Computed values

## monoclinic hafnium dioxide (P21/c), Lu-Li pair (Lu_Hf–Li_i), charge +1, spin 1/2, about C1 symmetry, nucleus: Lu with 7 O at 2.18 to 2.31 Å and 1 Li at 2.60 Å, part of the defect, 2.31 Å from the atom with the most spin
r2SCAN on HSE06 geometries results
N↑ − N↓ in the atom's Voronoi cell: 0.009 electrons

## 4H-carborundum, Ca dopant on a Si site (Ca_Si), 4H polytype, charge -1, spin 1/2, on the quasi-cubic site of Si, about Cs symmetry, nucleus: Si with 4 C at 1.87 to 1.89 Å, 3.21 Å from the atom with the most spin
r2SCAN on HSE06 geometries results
N↑ − N↓ in the atom's Voronoi cell: 0.000 electrons